We ran LAK ΔSCF on r²SCAN geometries on an O atom (neighbours In at 2.13 Å (which has 6 O), In at 2.16 Å (5 O), In at 2.16 Å (6 O), In at 2.23 Å (5 O); 2.61 Å from the defect) at interstitial H (charge -1; as H on metal; nearest metals In at 1.8 Å, In at 2.1 Å, In at 2.8 Å, In at 2.8 Å and In at 2.8 Å) in amorphous In-Ga-Zn oxide (In:Ga:Zn = 10:1:1) (remark: not checked against measurements; a learned potential made the glass; usually not the lowest form at this charge; without the cell's charged background, about 0.2 eV higher per unit of positive charge) and found that its O 1s XPS binding energy shift vs. the mean over O atoms in the defect-free film is 0.10 eV.